With r2SCAN meta-GGA, we obtain for the (110) surface of PbSi17O36 (space group I-4) an E$_{surf}$ of 1.62 J/m^2.
Calculations on MgCoSi (space group P4/nmm) with r2SCAN meta-GGA yield a total magnetic moment per atom of 0.00 Bohr magnetons per atom.
With DFT (PBEsol), we obtain for Ti$_2$TaAuHgC$_2$ (space group P2/m) a shear modulus μ of 80 GPa and a modulus of elasticity in tension of 209 GPa.
With r2SCAN meta-GGA, we obtain for Ti2Ru2PtTe (space group I-4m2) a ΔH$_f$ of -0.62 eV/atom.
With r2SCAN meta-GGA, we obtain for CsAgF4 (space group Cmc21) a ΔH$_f$ of -1.91 eV/atom.
Calculations on MgBeS$_2$ (space group Pna2$_1$) with r2SCAN meta-GGA yield a total magnetic moment per atom of 0.00 Bohr magnetons per atom.
With r2SCAN+rVV10, we obtain for Ga$_2$ZrTe$_4$(0001) surface (space group R3m) a workfunction of 3.69 eV.
With r2SCAN meta-GGA, we obtain for TlBiTiO$_4$ (space group P2$_1$/c) a density of 8.11 g/cc, a decomposition energy (negative if stable) of 25 meV/atom and an E$_{coh}$ of 4.95 eV/atom.
Calculations on SrZr$_3$N$_4$ (space group R-3m) with r2SCAN meta-GGA yield a ΔH$_f$ of -1.76 eV/atom.
With r2SCAN meta-GGA, we obtain for a neutral Va$_{Al}$ center in Hf$_3$AlC$_2$ (space group P-3m1) a vacancy-induced Δμ$_{tot}$ of 0.00 μ_B.
With r2SCAN meta-GGA, we obtain for Co$_4$SiP$_3$(10-1) surface (space group Pm) (remark: on the P side of (10−1), nearest to Co) a r²SCAN barrier height E$_b$ for dissociative chemisorption of gaseous H$_2$ of 0.08 eV.
With r2SCAN+rVV10, we obtain for LiGdHg$_{10}$Se$_4$S$_8$(001) surface (space group P1) an E$_{surf}$ of 0.37 J/m^2.
With r2SCAN meta-GGA, we obtain for SrLa$_3$Cr$_4$O$_{12}$ (space group Cm) a cell volume per atom of 11.5 Å³/atom.
With r2SCAN+rVV10, we obtain for Zr3TaN4 (space group Pm-3m) a calculated E$_{gap}$ of 0.00 eV.
Calculations on Heusler MgNi$_2$In with r2SCAN meta-GGA yield a density of 7.45 g/cc, a decomposition energy (negative if stable) of 16 meV/atom, an E$_{coh}$ of 3.53 eV/atom and a DOS at E$_F$ of 0.56 per eV per atom.
Calculations on Ba3Ta2O7 (space group I4/mmm) with r2SCAN meta-GGA yield a B$_0$ of 148 GPa.
Calculations on Ti$_2$InN (space group P-3m1) with r2SCAN meta-GGA yield a ΔH$_f$ of -1.05 eV/atom.
Calculations on Ag$_4$ScSn$_3$Te$_8$(10-116) surface (space group R-3m) with the study of adsorption in BEEF-vdW (on RPBE's structures) yield a Bayesian error estimate σ for the adsorption energy of hydrogen (BEEF-vdW) of 0.09 eV, a BEEF-vdW ensemble spread in ΔE$_{ads}$(CO) of 0.16 eV and a BEEF-vdW ensemble spread of the difference between the H* and CO* binding energies of 0.10 eV.
Calculations on SnMoO$_4$ (space group P2$_1$3) with r2SCAN+U+rVV10 yield a ΔH$_f$ of -1.78 eV/atom.
With r2SCAN+rVV10, we obtain for Na2C2O4 (space group P-1) a calculated E$_{gap}$ of 3.91 eV.
With RPBE, we obtain for a (10-10)-oriented surface of sudburyite (PdSb) (space group P6$_3$/mmc) an O adsorption energy (RPBE) of 1.54 eV, an OOH adsorption energy (RPBE) of 3.85 eV and a ΔE_O* − ΔE_OOH* from RPBE of -2.30 eV.
Calculations on the (103) surface of Pt2SnSb (space group Pmmn) with r2SCAN meta-GGA yield an E$_{surf}$ of 0.87 J/m^2.
Calculations on Pd$_5$Ge$_3$(021) surface (space group C2/c) with r2SCAN meta-GGA yield an E$_{surf}$ of 1.02 J/m^2.
With r2SCAN meta-GGA, we obtain for Lu$_4$Mn$_4$B$_{13}$C$_3$(100) surface (space group Pm) an E$_{surf}$ of 2.51 J/m^2.